We ran r2SCAN-D4/SMD//B3LYP-D4 on the aqueous oxidation of the Si-Ge bond of Si(OH)2F-GeH3 (a cluster model of SiGe) by HO2⁻ (3 further explicit waters, etchant at 1 mol/L, multistep oxidation) (remark: this method missed its lab check; the vibrations don't confirm a saddle) and found that its relative Gibbs energy of TS1 (Si-O formation, 25 °C, separated reactants taken as zero) is 3.6 kJ mol⁻¹. We ran PBEsol in Quantum ESPRESSO on r2SCAN+rVV10 geometries on (001)-oriented polar orthorhombic HfO2 (space group Pca2_1) between short-circuited (0001)-oriented rhenium electrodes (8 cation layers thick, hcp Re strained to match the film, abrupt interfaces, single domain, polarization relative to cubic fluorite) (remark: not checked against measurements; the electrode is strained by up to 5.3%) and found that its Ez in the film (+z along the out-of-plane polarization) is 7.2 MV/cm. When a HI adsorbate on Al-terminated RuAl(100) bearing 13.0 O atoms nm⁻² (lateral cell area: 1.07 nm²) is calculated with RPBE//rev-vdW-DF2 (remark: the same calculation in rev-vdW-DF2 missed its lab check on clean surfaces; the surface itself rearranges; the layer rearranges into a lower form than its reference; the layer has a lower arrangement that the search missed; may include a further rebuilding of the surface), the adsorption energy E_ads (negative = bound) is 0.08 eV and the ΔE_ads relative to the clean surface (positive = weaker adsorption) is 0.11 eV. When the F-43m phase of ZnTe with Al-for-Zn substitution at 6.25% of the Zn positions (doping level 1.1×10²¹ cm⁻³) (periodic doping, neutral charge state, lattice vectors held at pristine r2SCAN+rVV10 values, SOC off) is calculated with LAK on r2SCAN geometries (remark: the same calculation in HSE06 missed its lab check; the sampled k-points may miss some valleys), the EF − EV is 2.644 eV, the upward shift of the absorption onset energy is 0.574 eV, the optical effective mass of electrons m*_opt is 0.293 m0 and the bare plasma frequency ωp is 2.29 eV. When the clean InP(110) surface with an adsorbed Au_2 cluster (lowest-energy structure found, unreacted with the surface) is calculated with HSE06+D3(BJ)//r2SCAN+rVV10 (remark: the same calculation in r2SCAN+rVV10 missed its lab check), the island binding energy per atom with respect to well-separated adatoms (> 0 if bound) is 0.60 eV, the dissociation energy for loss of one atom as an isolated adatom is 1.19 eV and the Eb = (E_slab + n E_atom − E_cluster/slab)/n is 2.96 eV. When the etch step (*O)SiF3 + Cl2(g) → *OCl + SiClF3(g) (Cl2 breaking the last Si-O back bond; once the site has reacted with 1 HF) on a-SiO2 (4.1 OH/nm²) (initial coordination shell of the reacting Si: 3 F at 1.56, 1.57 and 1.58 Å plus 1 O at 1.59 Å, scissile bond 1.59 Å, supercell area 1.45 nm²) is calculated with r2SCAN+rVV10 (remark: one patch of a glass that a learned potential made; one site of one small amorphous model; the surface is metastable, as it has a lower form), the vacuum-referenced energy of the slab's highest occupied state after reaction and desorption of any volatile product is -7.41 eV, the E_LUMO − E_vac of the slab (after the step, any gaseous product desorbed) is -3.20 eV and the change in supercell dipole along the outward surface normal, from the pre-reaction surface to the post-reaction surface free of gaseous products is 0.03 e Å. When the ligand transfer F* + GaCl3 → Cl* + GaFCl2, which hands Cl to a top Hf atom (originally bonded to 5 F and 1 O) on amorphous HfO2 with 6.7 F per nm² (1.19 nm² cell) is calculated with ωB97M-V//r2SCAN+rVV10 (remark: not checked against measurements; one patch of a glass that a learned potential made; the surface is metastable, as it has a lower form), the energy of the deepest well located, relative to the separated reactants is -1.77 eV and the reaction energy from the deepest bound state found to the separated products is 2.36 eV. We ran PW6B95-D3(BJ)//ωB97X-D3(BJ) on the gas-phase oxidative addition Rh(EtCp) + HF → RhH(EtCp)F (remark: the same calculation in ωB97M-V missed its lab check on activation energies) and found that its activation enthalpy at 298 K relative to the separated reactants on the triplet surface is 40.2 kJ mol⁻¹. When the reaction Ni(EtCp)2* → Ni(EtCp)* + (EtCp)* on Ni/Si-terminated NiSi(111) precovered with 2.6 N(CH3)2 per nm² (lateral cell area: 1.54 nm²) is calculated with harmonic transition-state theory on r2SCAN+rVV10//rev-vdW-DF2 (remark: the same calculation in rev-vdW-DF2 missed its lab check on clean surfaces' barriers; a lower path may have been missed; any barrier to entering the layer is left out; only an estimate, as no saddle converged; may be too fast, as any rise to the separated fragments isn't counted), the log10 of the probability of reaction per impinging gas molecule at 300 °C, provided the layer does not block it is -6.6. We ran PBEsol on W diffusion along the Σ17 (530)[001] symmetric tilt grain boundary in bcc Mo (remark: the same calculation in r2SCAN missed its lab check) and found that its E_seg relative to the most stable bulk Mo site (negative = bound) is 0.01 eV. When F-43m ZnTe containing 5.6×10²⁰ cm⁻³ of Al_Zn defects (3.12% of Zn sites) (periodic doping, neutral charge state, lattice vectors held at pristine r2SCAN+rVV10 values, SOC off) is calculated with TASK on r2SCAN geometries (remark: not checked against measurements), the electron–dopant scattering potential (rms matrix element × cell volume) for states 0.90 Å⁻¹ apart and 0.44 eV from the band edge is 55 eV Å³. We ran rev-vdW-DF2 on Hf(N(CH3)2)Cp(NH) adsorbed on Hf/N-terminated HfN(100) (remark: this method missed its lab check) and found that its formation energy relative to Hf(s), CH4(g), NH3(g) and H2(g) is 2.83 eV. We ran ωB97M-V/SMD//B3LYP-D4 on the aqueous cleavage of the Ge-O bond of Ge(OH)F2-OSiH3 (a cluster model of SiGe's oxide) by HF (3 further explicit waters, etchant at 1 mol/L, associative path) (remark: this method missed its lab check; the change with temperature is unreliable; another path, with a much lower barrier, may be taken instead) and found that its maximum Gibbs energy rise from the reactants or any minimum to a later transition state at 80 °C is 38.5 kJ mol⁻¹ and its log10 k (Eyring, per bond, k in s⁻¹, 80 °C, 1 M etchant) is 7.2. When interstitial Rh in amorphous HfAl2O5 (charge state +3, EF at midgap, averaged over the lowest-energy site of each cell) is calculated with DD-PBE0 on r2SCAN geometries (remark: not checked against measurements; a learned potential made the glass; the glass settled further in some cells), the solution energy relative to a free Rh atom is -1.21 eV. When an N atom (bonded to 3 N at 1.52 to 1.54 Å; 0.2 Å from the defect's centre; 6.0 Å into the GaN from the interface at the Ga face (0001) of GaN) at a Ga vacancy (charge +3; 6.1 Å into the GaN from the interface at the Ga face (0001) of GaN) in a stack of Al2O3 on GaN(0001) is calculated with PBEsol ΔSCF on HSE06 geometries (remark: atoms' shifts narrowly missed their lab check; one small model of the interface; the glass has partly ordered; atoms move off their sites), the N 1s CLS vs. the mean BE in the defect-free GaN interior is 4.73 eV, the N 1s initial-state shift with respect to the average binding energy in the interior of the GaN without the defect is 4.67 eV and the ΔEB(N 1s), final-state component, referred to the average line inside the GaN in the defect-free structure is 0.06 eV. When an O atom (neighbours Ga at 1.85 Å (which has 4 O), Ga at 1.87 Å (4 O), Zn at 1.89 Å (4 O); 3.71 Å from the defect) at an O vacancy (charge 0; the missing O was bonded to 2 Ga and 1 Zn; nearest metals Zn at 1.5 Å, Ga at 1.8 Å, Ga at 2.1 Å, Zn at 3.1 Å and Zn at 3.3 Å) in amorphous oxide with a metal composition of In:Ga:Zn = 1:1:2 is calculated with r2SCAN ΔSCF (remark: not checked against measurements; a learned potential made the glass; includes a lasting rearrangement of the glass), the core-electron binding energy shift ΔCEBE of O 1s from the O mean in the defect-free film is 0.31 eV. When Y migration by the vacancy mechanism in V2AlC (P63/mmc) (on Al's site, paired with a vacancy of Al) is calculated with r2SCAN (remark: in the lowest pair an atom of V has filled the Al vacancy and left its own site empty), the Y magnetic moment in the lowest-energy configuration is 0.03 μ_B, the defect-induced volume change upon relaxation, lowest-energy state is 8.8 Å3, the minimum Y-C distance in the ground state is 2.38 angstrom, the minimum Y-V distance in the ground state is 2.75 angstrom and the minimum Y-Al distance in the ground state is 2.76 angstrom. When the substitutional-interstitial Co-H pair (Co on the Cu site) in copper (#225) (separated by 1.63 Å, 3 host atoms adjacent to both, 3 Cu around H, 108-site supercell) is calculated with RPBE on rescaled r2SCAN geometries (remark: not checked against measurements; the functionals find different magnetic states), the binding energy (positive for attraction) is 0.069 eV. We ran PBEsol + Kubo-Greenwood on Si randomly substituted for Al in rhodium aluminide (#221) (6.1 defects per 100 lattice sites, i.e. 12% of the Al sublattice, static lattice, directionally averaged) (remark: the extrapolation to zero broadening is over 20% unsure) and found that its ρ0 is 9.4 μΩ cm and its specific residual resistivity of the defects ρ0/c is 1.5 μΩ cm per % of sites. When Ni6 adsorbed on single-layer 1T-PtSe2 (lowest-energy structure found, unreacted with the surface) is calculated with HSE06+D3(BJ)//r2SCAN+rVV10 (remark: the same calculation in r2SCAN+rVV10 missed its lab check; a larger cell may hold a lower, longer shape; rests on an intact structure that is metastable against reacting with the surface; the program warned about an electronic state), the island binding energy per atom with respect to well-separated adatoms (> 0 if bound) is 0.76 eV, the Eb = (E_slab + n E_atom − E_cluster/slab)/n is 2.39 eV and the reaction energy for dissociation into adsorbed fragments of 4 and 2 atoms is 1.64 eV. When N on O's site with added H near the interface of amorphous SiO2 on amorphous InGaZnO4 (1.1 Å into the amorphous InGaZnO4 from interface 2) is calculated with HSE06 (remark: one site in one model; a metastable level; the glass itself may hold the carrier; the passivant doesn't stay bonded at the defect; the defect moves or rebonds away from this site; includes a wider rearrangement of the stack; an unsure charge correction; its depth differs with its charge; this method missed its lab check), the thermodynamic transition level ε(+5/+4) relative to the valence band maximum of amorphous InGaZnO4 is 2.34 eV and the thermodynamic transition level ε(+4/+2) relative to the valence band maximum of amorphous InGaZnO4 is 1.86 eV. When a Zn atom (with a share of the trapped electrons; neighbours O at 1.93, 1.97 and 2.16 Å; nearest metal Ga at 2.37 Å; 4.59 Å from the defect) at an O vacancy holding one H (charge -1; as H on metal; the missing O was bonded to 2 Ga and 1 Zn; nearest metals Zn at 1.8 Å, Ga at 1.8 Å, Ga at 2.4 Å, Ga at 3.0 Å and Ga at 3.2 Å) in amorphous Ga-Zn mixed oxide with a molar Ga-to-Zn ratio of 2:1 is calculated with LAK ΔSCF on r2SCAN geometries (remark: not checked against measurements; a learned potential made the glass; it may ionize in a larger cell; metals trap two of the electrons; without the cell's charged background, about 0.2 eV higher per unit of positive charge), the core-electron binding energy shift ΔCEBE of Zn 2p from the Zn mean in the defect-free film is -0.62 eV. We ran PBE0-D3(BJ) on r2SCAN+rVV10 geometries on one H2O molecule in amorphous-phase SnO2 (at one cell's bottleneck, in a ring of 5 Sn and 5 O atoms, centred 0.96 Å from the nearest atom of the undisturbed glass, closest contact H to O 1.33 Å) (remark: not checked against measurements; a learned potential made the glass; bonds of the glass change; for the intact gas, which may also react with the glass; the barrier is only a lower bound for its path) and found that its permeation activation energy EP (maximum along the most favorable pathway through the glass, measured from the free gas) is 2.73 eV and its migration barrier from the lowest-energy site to the highest saddle point on the most favorable path through the glass is 3.33 eV. When the reaction OH* → H* + O* on Si-terminated IrSi(011) (axes b < a < c) precovered with 15.3 Si per nm² (1.57 nm² cell) is calculated with harmonic transition-state theory on rev-vdW-DF2 (remark: this method missed its lab check on clean surfaces' barriers; the surface itself rearranges; the barrier may be too high, as the path starts above the reactants' lowest state; the layer is metastable), the log10 of the backward rate constant in site⁻¹ s⁻¹ at 300 °C and unit coverages is -1.0.